Calculated properties

Calculations on ScInS3 in #141 with the Wannier-Mott model (on r²SCAN's masses and permittivity) (remark: by the Wannier-Mott model) yield a computed exciton binding energy included in the optical gap of 0.12 eV.

With the Wannier-Mott model (on r²SCAN's masses and permittivity), we obtain for Zn2SiS4 in #121 (remark: by the Wannier-Mott model) a computed exciton binding energy included in the optical gap of 0.11 eV.

Calculations on Cd3TeS2 in #43 with the Wannier-Mott model (on r²SCAN's masses and permittivity) (remark: by the Wannier-Mott model) yield a computed exciton binding energy included in the optical gap of 0.03 eV.

With the Wannier-Mott model (on r²SCAN's masses and permittivity), we obtain for perovskite CdSnO3 (remark: by the Wannier-Mott model) a computed exciton binding energy included in the optical gap of 0.11 eV.

Calculations on NaSi in #15 with the Wannier-Mott model (on r²SCAN's masses and permittivity) (remark: by the Wannier-Mott model) yield a computed exciton binding energy included in the optical gap of 0.05 eV.

With the Wannier-Mott model (on r²SCAN's masses and permittivity), we obtain for Ba2BiInS5 in #36 (remark: by the Wannier-Mott model) a computed exciton binding energy included in the optical gap of 0.12 eV.

Calculations on Ag3InGa2Se6 in I-4 with the Wannier-Mott model (on r²SCAN's masses and permittivity) (remark: by the Wannier-Mott model) yield a computed exciton binding energy included in the optical gap of 0.01 eV.

Calculations on chalcopyrite AgAlTe2 with the Wannier-Mott model (on r²SCAN's masses and permittivity) (remark: by the Wannier-Mott model) yield a computed exciton binding energy included in the optical gap of 0.02 eV.